Simulation summary

crystal & system & method & remark & core-level Ir 4f7/2 binding energy (from the Fermi level, calibrated to one measured line) [eV] & core-level Ir 4f7/2 binding-energy shift (relative to the substrate's own line) [eV] & initial-state part of the Ir 4f7/2 shift (relative to the substrate's own line) [eV] & final-state (screening) part of the Ir 4f7/2 shift (relative to the substrate's own line) [eV] \\
\hline
0.25 ML O(fcc)/Ir(111)-(2×2) & surface Ir atom (bonded to 9 Ir, and to N of the adsorbate; 1.2 Å below the adsorbate-free surface's top heavy atom) beside reacted SiH2(NMe2)2 (split into C4H12N2Si (on Ir and O), H (on O) and H (on Ir)), θ = 0.98 nm⁻² & r²SCAN ΔSCF on r²SCAN+rVV10 geometries & its lab check passed, but had no case like this; other products may be lower & 60.75 & -0.06 & -0.15 & 0.09 \\